SnGeO4 in Cmmm, No. 65 by GGA-PBEsol -> frequency of the lowest Γ-point optical mode (negative values denote imaginary frequencies) 116.0 cm-1
CB4Cl6O in R3m, at 0.5 GPa by rVV10 -> frequency of the lowest Γ-point optical mode (negative values denote imaginary frequencies) 34.66 cm-1
KHCl2 in P21/m by rev-vdW-DF2 -> frequency of the lowest Γ-point optical mode (negative values denote imaginary frequencies) 43.61 cm-1
ZrTa2Fe3 in P4/mmm by PET-OMat-S (machine-learned potential) -> frequency of the lowest Γ-point optical mode (negative values denote imaginary frequencies) 67.11 cm-1
ScAsSb in P4/nmm, No. 129 by r²SCAN -> frequency of the lowest Γ-point optical mode (negative values denote imaginary frequencies) -54.70 cm-1
TiMoNiGa5 in Pmm2, No. 25 by PET-OMat-S (machine-learned potential) -> frequency of the lowest Γ-point optical mode (negative values denote imaginary frequencies) 82.60 cm-1
CsNa2PO4 in I-42m, No. 121 by PET-MAD-S 1.6 (machine-learned potential) -> frequency of the lowest Γ-point optical mode (negative values denote imaginary frequencies) 77.65 cm-1
Mo2VN in P63/mmc by SevenNet-0 (machine-learned potential) -> frequency of the lowest Γ-point optical mode (negative values denote imaginary frequencies) 20.83 cm-1
uranium trialuminide in Pm-3m, No. 221, +1.5% axial strain in the [001] direction by HSE06 (remark: not the ground state; doubtful) -> frequency of the lowest Γ-point optical mode (negative values denote imaginary frequencies) 156.6 cm-1
WTa5Ti2 in P-4m2, No. 115 by HSE06 -> frequency of the lowest Γ-point optical mode (negative values denote imaginary frequencies) 48.14 cm-1
SrVNiAs2 in I-4m2 by MACE-MPA-0 (machine-learned potential) -> frequency of the lowest Γ-point optical mode (negative values denote imaginary frequencies) 84.63 cm-1
La2Au6In in Fm-3m, No. 225 by PET-MAD-S 1.6 (machine-learned potential) -> frequency of the lowest Γ-point optical mode (negative values denote imaginary frequencies) 30.35 cm-1
Pb2VO4 in I4/mmm, No. 139 by GGA-PBEsol -> frequency of the lowest Γ-point optical mode (negative values denote imaginary frequencies) -44.77 cm-1
C4H3N3 in Pc, at 1.5 GPa by rVV10 -> frequency of the lowest Γ-point optical mode (negative values denote imaginary frequencies) 74.05 cm-1
LiZn2AlO4 in I-42m, No. 121 by MACE-MPA-0 (machine-learned potential) -> frequency of the lowest Γ-point optical mode (negative values denote imaginary frequencies) 153.3 cm-1
Hf4IrZn3 in Pmmm, No. 47 by HSE06 -> frequency of the lowest Γ-point optical mode (negative values denote imaginary frequencies) 47.11 cm-1
tribromofluoromethane in Pnma, No. 62, under 3 GPa pressure by PET-OMAD-S+D3(BJ) (machine-learned potential) -> frequency of the lowest Γ-point optical mode (negative values denote imaginary frequencies) 30.50 cm-1
NbCu4 in I4/m by HSE06 -> frequency of the lowest Γ-point optical mode (negative values denote imaginary frequencies) 131.5 cm-1
CrV3 in P4/nmm, No. 129 by GGA-PBEsol -> frequency of the lowest Γ-point optical mode (negative values denote imaginary frequencies) 61.23 cm-1
Ti2MnF9 in P-3m1, No. 164 by r²SCAN -> frequency of the lowest Γ-point optical mode (negative values denote imaginary frequencies) -469.9 cm-1
MgZrPt in P-62m, No. 189 by SevenNet-l3i5 (machine-learned potential) -> frequency of the lowest Γ-point optical mode (negative values denote imaginary frequencies) 21.18 cm-1
Cs2AlH5 in P4/mmm, No. 123 by GGA-PBEsol -> frequency of the lowest Γ-point optical mode (negative values denote imaginary frequencies) 54.32 cm-1
Hf2Nb2C3 in C2/m, No. 12 by PET-MAD-S 1.6 (machine-learned potential) -> frequency of the lowest Γ-point optical mode (negative values denote imaginary frequencies) 130.1 cm-1
chlorine in Cmce, No. 64, under 1.5 GPa pressure by LDA (remark: doubtful: it relaxed to a cell whose proportions differ from the given one's by over 8%) -> frequency of the lowest Γ-point optical mode (negative values denote imaginary frequencies) 40.82 cm-1